Simulation summary

## Al2In2N2PAs in No. 8
optPBE-vdW results
formation energy per atom: -0.29 eV/atom

## V2Ag5Au3 in No. 38
PBEsol results
remark: doubtful
formation energy per atom: 0.10 eV/atom

## CaLaIrZn in No. 38
BLYP results
formation energy per atom: -0.68 eV/atom

## BSe (boron monoselenide) in No. 164
r2SCAN+rVV10 results
formation energy per atom: -0.22 eV/atom

## AsVO4 in I41/amd
PBEsol results
formation energy per atom: -1.73 eV/atom

## La2AuAl7 in P-4m2
PBEsol results
formation energy per atom: -0.47 eV/atom

## ordered BaHf0.5Zr0.5N2 in No. 82
SCAN results
formation energy per atom: -1.47 eV/atom

## LaPdGa2Si in No. 44
PET-OMat-S (machine-learned potential) results
formation energy per atom: -0.73 eV/atom

## CrCu5 in No. 65
PET-OMat-S (machine-learned potential) results
formation energy per atom: 0.15 eV/atom

## ordered ReSTe0.5Se0.5 in No. 44
rev-vdW-DF2 results
formation energy per atom: -0.51 eV/atom

## ordered HfSeTe0.75S0.25 in No. 156
LDA results
remark: doubtful: it includes the strain energy of another functional's geometry
formation energy per atom: -1.15 eV/atom

## BiAlSb2S6 in No. 160
rVV10 results
formation energy per atom: -0.54 eV/atom

## Rh3Co in No. 221
TPSS results
formation energy per atom: 0.05 eV/atom

## BaBiO2Cl in No. 63
LDA results
formation energy per atom: -2.33 eV/atom

## Ba2LaTaO6 in C2/m
HSE06 results
formation energy per atom: -3.24 eV/atom

## Ta3Mo2WB6 in No. 5
LAK results
remark: doubtful: it includes the strain energy of another functional's geometry
formation energy per atom: -0.64 eV/atom